formula & symmetry & case & theory & remark & result & experiment \\
\hline
Ba₃Ti₃O₈ & C2/m & element: H & r²SCAN & - & mean binding energy of H in the voids 1.34 eV; swelling on filling with H -0.8 % & - \\
Bi₁₆Ge₁₆TcTe₄₇ & P1 & - & r2SCAN+rVV10 & the magnetic order is undecided & magnetic moment 0.0 μB/atom & - \\
SrSiO3 & Pm-3m & B on Si's site & r2SCAN, against HSE06's band edges & - & defect's acceptor level, above the valence-band top 1.12 eV; defect's deepest level, from the nearer band edge 1.12 eV & - \\
Pd₃Cu & I4/mmm & (112) face & the study of adsorption in HSE06+D4 (starting from r2SCAN's structures) & - & adsorption energy of H by HSE06+D4 -0.77 eV; adsorption energy of CO by HSE06+D4 -2.17 eV; adsorption energy of H less that of CO by HSE06+D4 1.40 eV & - \\
Ba₄Ta₂O₉ & P6̄ & - & HSE & - & computed least direct gap 5.19 eV; density 6.72 g/cm³; energy above competing phases 19 meV/atom & - \\
Bi₂Si₃O₉ & P6₃/m & - & r²SCAN & - & formation energy -2.4 eV/atom & - \\
BaTaSe3 & P63/mmc & (10-10) surface & r2SCAN+rVV10 & - & work function 3.2 eV & - \\
GdSb₂O₄I & P4/mmm & - & r²SCAN & - & formation energy -2.0 eV/atom & - \\
Cu8Ga7RhO16 & C2/m & - & r2SCANh & - & magnetic moment 0.0 μB/atom & - \\
Cu₂HgGeS₄ & Pc & - & HSE & - & computed band gap 1.4 eV & Cu2HgGeS4 (high-temperature orthorhombic, Pmn21): band gap 1.6 eV \\
Mg15ZrSi16O48 & Cmm2 & - & r²SCAN & - & magnetic moment 0.0 μB/atom & - \\
(NSF₃)₁₅(NSeF₃) & Cm & - & HSE06+D3 & - & formation energy -0.8 eV/atom & - \\
LaZn₄Ga₃ & P4/mmm & (102) face & r²SCAN & on (102), N next to La and Zn, H to Ga and La & energy of NH3's fragments side by side in r2SCAN -0.82 eV & - \\
Ca₂IrSi & R3m & (0001) face & RPBE & - & adsorption energy of whole H2O in RPBE -0.53 eV & - \\
HfGeSe & P4/nmm & - & GGA-PBEsol & - & surface energy of the lowest termination of the easiest face 0.39 J/m²; work function of the lowest termination of the easiest face 4.60 eV & - \\
Tm₂Te₅ & Cmcm & - & r2SCAN+D4 & - & bulk modulus 49 GPa & - \\
Ge2BSb & I-42d & - & r²SCAN & - & formation energy 0.2 eV/atom & - \\
Zr5Sb3S & P63/mcm & (0001) surface & GGA-PBEsol & - & work function 3.5 eV & - \\
Ag2InGaS4 & I-4 & - & HSE06+D3 & - & magnetic moment 0.0 μB/atom & - \\
Y₃Pd & Pnma & - & r2SCAN+rVV10 & - & formation energy -0.5 eV/atom & - \\
Ta₂W₅ & R3̄m & (101̄4) face & DFT-LDA & - & surface energy 3.8 J/m2 & - \\
Fe₄Al₂C & I4₁/amd & - & r²SCAN & the magnetic order is undecided & magnetic moment 0.3 μB/atom & - \\
Zr5Al3 & I4/mcm & (111) surface & r²SCAN & - & work function 3.9 eV & Zr5Al3 (phase not stated): work function 3 eV (1550 K, approximate) \\
LaCeNiPt & Amm2 & - & r²SCAN & the magnetic order is undecided & largest atomic moment 0.93 μB; magnetisation 0.14 T; size of the spin polarisation at Fermi level 39 %; lead of parallel spins over the best other order 3 meV per magnetic atom & - \\